Compound & Space group & Case & Theory & Result \\
\hline
tetragonal Sc3Al & I4/mmm & - & OFR2 & density of electronic states g(E) within roughly 0.2 eV on either side of the Fermi level 1.244 states/eV per atom; average vF 1.787 10⁵ m/s \\
orthorhombic Y2Ir2In & Immm & -1.5% (100) biaxial strain & PBEsol & density of electronic states g(E) within roughly 0.2 eV on either side of the Fermi level 0.669 states/eV per atom; energy relative to the unstrained structure 4.937 meV/atom; mean in-plane normal stress in the tension-positive convention -2.608 GPa \\